Simulation summary

Nb4W (I4/m), +1.5% biaxial strain in the (001) plane; HSE12; density of electronic states g(E) within roughly 0.2 eV on either side of the Fermi level 0.862 states/eV per atom; energy relative to the unstrained structure 3.819 meV atom⁻¹; average in-plane stress (tensile positive) 1.336 GPa
O6Ra2SnZr (Fm-3m), +1% biaxial strain parallel to (001); r²SCAN; volumetric mass density 8.325 g/cm^3; mean nearest-neighbour distance 2.278 Å; shortest Ra–X distance (X in the first shell) 2.982 Å; longest center-to-vertex distance in the Ra coordination polyhedron 3.007 Å; relative change in the (001) interplanar spacing -0.668 %
LaAu2Zn3 (P6/mmm); SOGGA; E_form -0.50 eV per atom
TiIrCuGa (F-43m); MS0; volume per atom 13.8 Å^3/atom